Computed values

We ran r²SCAN on La3Ni7Zn2 (R-3m) and found that its volume-normalized absorption cross section of a small nanosphere in water (400–700 nm) is 14 μm²/μm³ and its volume-normalized absorption cross section of a small nanosphere in water (700–1350 nm) is 4.0 μm²/μm³.
We ran r²SCAN on La2Ru2Zn2C (C2/m) and found that its volume-normalized absorption cross section of a small nanosphere in water (400–700 nm) is 15 μm²/μm³ and its volume-normalized absorption cross section of a small nanosphere in water (700–1350 nm) is 5.4 μm²/μm³.
We ran r²SCAN on Mg3IrGa (Pmmn) and found that its volume-normalized absorption cross section of a small nanosphere in water (400–700 nm) is 19 μm²/μm³ and its volume-normalized absorption cross section of a small nanosphere in water (700–1350 nm) is 7.2 μm²/μm³.
When Cu5Ga (P-62m) is calculated with r²SCAN, the volume-normalized absorption cross section of a small nanosphere in water (400–700 nm) is 24 μm²/μm³ and the volume-normalized absorption cross section of a small nanosphere in water (700–1350 nm) is 2.1 μm²/μm³.
When Np2AmO6 (P-3m1) is calculated with r2SCAN+U, the volume-normalized absorption cross section of a small nanosphere in water (400–700 nm) is 7.0 μm²/μm³ and the volume-normalized absorption cross section of a small nanosphere in water (700–1350 nm) is 4.6 μm²/μm³.
We ran r²SCAN on YInGe2 (P4/mmm) and found that its volume-normalized absorption cross section of a small nanosphere in water (400–700 nm) is 13 μm²/μm³ and its volume-normalized absorption cross section of a small nanosphere in water (700–1350 nm) is 2.5 μm²/μm³.
We ran r²SCAN on Y4NiB14 (P4/mnc) and found that its volume-normalized absorption cross section of a small nanosphere in water (400–700 nm) is 20 μm²/μm³ and its volume-normalized absorption cross section of a small nanosphere in water (700–1350 nm) is 7.8 μm²/μm³.
We ran r²SCAN on SrIrGa3Al (Pmma) and found that its volume-normalized absorption cross section of a small nanosphere in water (400–700 nm) is 12 μm²/μm³ and its volume-normalized absorption cross section of a small nanosphere in water (700–1350 nm) is 4.5 μm²/μm³.
We ran r²SCAN on NbV2B4 (Immm) and found that its volume-normalized absorption cross section of a small nanosphere in water (400–700 nm) is 14 μm²/μm³ and its volume-normalized absorption cross section of a small nanosphere in water (700–1350 nm) is 5.0 μm²/μm³.
When Hf4SnAsN2 (P-6m2) is calculated with r²SCAN, the volume-normalized absorption cross section of a small nanosphere in water (400–700 nm) is 15 μm²/μm³ and the volume-normalized absorption cross section of a small nanosphere in water (700–1350 nm) is 5.4 μm²/μm³.
We ran r²SCAN on CrNi7 (P4/mmm) and found that its volume-normalized absorption cross section of a small nanosphere in water (400–700 nm) is 11 μm²/μm³ and its volume-normalized absorption cross section of a small nanosphere in water (700–1350 nm) is 3.2 μm²/μm³.
When Zr4CuAg (P4/mmm) is calculated with r²SCAN, the volume-normalized absorption cross section of a small nanosphere in water (400–700 nm) is 13 μm²/μm³ and the volume-normalized absorption cross section of a small nanosphere in water (700–1350 nm) is 4.4 μm²/μm³.
When Ta10Ge6B (P-31m) is calculated with r²SCAN, the volume-normalized absorption cross section of a small nanosphere in water (400–700 nm) is 13 μm²/μm³ and the volume-normalized absorption cross section of a small nanosphere in water (700–1350 nm) is 4.6 μm²/μm³.
When AgTa2Te4 (Pm) is calculated with r2SCAN+rVV10, the volume-normalized absorption cross section of a small nanosphere in water (400–700 nm) is 10 μm²/μm³ and the volume-normalized absorption cross section of a small nanosphere in water (700–1350 nm) is 5.2 μm²/μm³.
When RuRh4Pt5 (P4/mmm) is calculated with r²SCAN, the volume-normalized absorption cross section of a small nanosphere in water (400–700 nm) is 7.8 μm²/μm³ and the volume-normalized absorption cross section of a small nanosphere in water (700–1350 nm) is 1.6 μm²/μm³.
We ran r²SCAN on ScHf2Ni2 (P4/mbm) and found that its volume-normalized absorption cross section of a small nanosphere in water (400–700 nm) is 18 μm²/μm³ and its volume-normalized absorption cross section of a small nanosphere in water (700–1350 nm) is 4.2 μm²/μm³.